At the r²SCAN+D3(BJ) level, ZrTiTe₄ in P2/m (under biaxial strain of -1.2% in the (100) plane) shows a ΔE vs. the undeformed cell of 2.833 meV/atom and an average in-plane stress (σ_xx + σ_yy)/2 (tensile > 0) of -1.181 GPa. At the r2SCAN level, Ta₆FeBi₂ in P6̄2m shows an atomic volume of 18.7 Å^3/atom. At the PBEsol level, Re₇Fe in Fm3̄m shows an elastic constant C44 of 229.1 GPa, a largest local magnetic moment (spin contribution) of 1.059 μB, a Voigt-Reuss-Hill Poisson ratio ν_VRH of 0.288, a polycrystalline longitudinal elastic wave velocity v_l of 5.556 km s⁻¹, a polycrystalline shear wave velocity of 3.032 km s⁻¹ and a θ_D from elastic constants of 416.6 K. According to HSE06+D3(BJ), monoclinic niobium ditelluride in C2/m (remark: doubtful: it includes the strain energy of another functional's geometry) has a formation enthalpy of -0.54 eV atom⁻¹. According to r2SCAN, In₅GaAl₂N₂P₆ in Cm (uniaxial [001] strain of +2%, laterally clamped) has an average nearest-neighbour interatomic distance of 2.304 Å, a d_min(In–first shell) of 2.172 Å and a longest In–neighbour distance in the first coordination sphere of 2.579 Å. According to r2SCAN, vanadium digermanide in Pnma has a mass density of 7.156 g/cm³, an average nearest-neighbour interatomic distance of 2.557 Å, an a-axis length of 6.266 Å, a unit cell dimension b of 3.412 Å, a lattice parameter c of 8.518 Å and an average distance from the V site to its 9 nearest neighbors of 2.640 Å. According to optPBE-vdW, Mo3Ru3Co2 in Pmm2 has a DOS near E_F (about ±0.2 eV) of 1.161 states/eV per atom, a spin polarization near the Fermi level of -10.64 % and a largest local magnetic moment (spin contribution) of 0.647 μB. According to PBEsol, Ge₄RuP₄ in P1 (-0.75% [100] uniaxial strain) has a theoretical bandgap of 0.99 eV. At the PBEsol level, Pb5Sn2S7 in Immm shows an atomic volume of 25.1 Å^3/atom. According to r2SCAN, YIrGe₂ in Cmcm (lattice parameters set to YCoGe₂ values) has a DOS near E_F (about ±0.2 eV) of 0.394 states/eV per atom. At the LDA level, CuHf in Pm3̄m shows an atomic volume of 15.8 Å^3/atom. According to PBEsol, Co₄SiGe in Pmc2₁ has an atomic volume of 10.7 Å^3/atom.